- adsorbate-free monoclinic HfO₂(1̄11), one impact of a neutral 25 eV Br atom, normally incident, aim offset 0.1 Å from the highest Hf atom, line passing O (at the top) at 1.69 Å and Hf (0.9 Å below the top) at 0.10 Å, slab 0 K, depth origin at the host's highest atom, increasing downward, negative above: r2SCAN molecular dynamics (remark: one trajectory, not a mean) instantaneous penetration depth of the projectile at 53.3 fs -0.79 Å, instantaneous penetration depth of the projectile at 72.8 fs -1.41 Å, instantaneous penetration depth of the projectile at 92.2 fs -2.02 Å, instantaneous penetration depth of the projectile at 113.1 fs -2.67 Å, instantaneous penetration depth of the projectile at 134.4 fs -3.30 Å
- Si(100)-(2×1), with one Cl on each dimer atom, one impact of a neutral 75 eV Ar atom, incident along the normal, aimed at a point 0.1 Å from the highest Si atom, on a line that passes 0.75 Å from Cl 1.9 Å above the top and 0.10 Å from Si at the top, slab at 0 K, depths below the host's highest atom, negative above it: r2SCAN molecular dynamics (remark: one trajectory, not a mean) instantaneous penetration depth of the projectile at 19.6 fs -2.34 Å, instantaneous penetration depth of the projectile at 24.5 fs -1.88 Å, instantaneous penetration depth of the projectile at 63.1 fs -0.39 Å, instantaneous penetration depth of the projectile at 176 fs -1.65 Å, instantaneous penetration depth of the projectile at 296 fs -3.57 Å, instantaneous penetration depth of the projectile at 392 fs -5.49 Å